Calculations on a surface Ta atom (bonded to 10 Ta, and to 2 C and 2 O of the adsorbate; level with the adsorbate-free surface's top heavy atom) beside the adsorbed product of the step Mo(CO)6 → Mo(CO)5* + CO* on pristine Ta(110) (coverage 0.81 per nm²) with r2SCAN+rVV10 (remark: the product may have lower forms) yield a Ta-Ta bond length (min) of 2.81 Å, a longest Ta–Ta bond length of 3.33 Å, a minimum Ta–C bond distance to the adsorbed species of 2.21 Å, a length of the longest tantalum–carbon bond to the adsorbed species of 2.22 Å, a minimum Ta–O bond distance to the adsorbed species of 2.30 Å and a length of the longest tantalum–oxygen bond to the adsorbed species of 2.32 Å.